Simulation summary

DFT-HSE06 gives phosphorus replacing oxygen in bixbyite In₂O₃ (charge +2, spin 1/2, about C1 symmetry, nucleus: In with 6 O at 2.10 to 2.26 Å, 3.26 Å from the atom with the most spin) (remark: this charge is never the stable one) an e²Qq/h of ¹¹⁵In of 176 MHz, a η_EFG of 0.08, an atomic spin population (Voronoi partitioning) of 0.003 electrons, a s-projected spin magnetization within the atom's PAW sphere of 0.001 electrons, an atomic p spin population ρ_p (PAW sphere) of 0.001 electrons and a N_d↑ − N_d↓ in the atom's PAW sphere of 0.002 electrons.